## Rh2VMn (space group P4/mmm, No. 123), superlattice period 1 + 1
GGA-PBEsol results
remark: not the ground state
formation energy per atom: -0.20 eV/atom

## ordered SnSe0.5S0.5 (space group Pm, No. 6), superlattice period 3 + 3
N12-SX results
computed Eg: 0.76 eV

## Ni2Zn2Ge (space group P-3m1)
MACE-MPA-0 (machine-learned potential) results
G_VRH: 51.17 GPa
modulus of elasticity (Hill average): 134.4 GPa
C11: 190.4 GPa
C12: 101.1 GPa
C13: 71.14 GPa
C33: 211.1 GPa

## ReLi2S3 (space group R-3c, No. 167)
DFT-LDA results
N(E) within ~0.4 eV of EF: 0.487 states/eV per atom